DFT results

At the r2SCAN level, NbIrGe (Pnma) shows a net magnetic moment of 0.00 μB per atom. According to r2SCAN+rVV10, scandium vanadium antimonide (ScVSb) (Cmcm) (remark: the magnetic order is undecided) has a net magnetic moment of 0.23 μB per atom. According to r2SCAN+rVV10, CdP2H6Br2 (C2/m) has a net magnetic moment of 0.00 μB per atom. According to r2SCAN+rVV10, ScSeCl (Pmmn) has a net magnetic moment of 0.00 μB per atom. According to r2SCAN, calcium lead uranium oxide (CaPb₂UO₆) (P2₁/c) has a net magnetic moment of 0.00 μB per atom. At the r2SCAN level, Li₂MgGeO₄ (Pmn2₁) shows a net magnetic moment of 0.00 μB per atom. According to HSE06+D3, TlBiP2S6 (P21) has a net magnetic moment of 0.00 μB per atom. At the r2SCAN level, barium molybdenum oxide (Ba₂MoO₅) (Pnma) shows a net magnetic moment of 0.00 μB per atom. According to r2SCAN, lanthanum ruthenium germanide (La₂Ru₂Ge) (Immm) has a net magnetic moment of 0.00 μB per atom. According to r2SCAN, intermetallic Mg₆TlIn₂ (P6̄2m) has a net magnetic moment of 0.00 μB per atom. According to r2SCAN+rVV10, β-ZrSi (Cmcm) has a net magnetic moment of 0.00 μB per atom. According to r2SCAN+rVV10, double perovskite LiBa2ReO6 (Fm-3m) has a net magnetic moment of 0.00 μB per atom.